Dy2Mo3O12 (P-421m) was studied in r2SCANh, of the electrons alone, at long wavelengths, where its n_max − n_min equals 0.044 and its optical index n equals 1.772.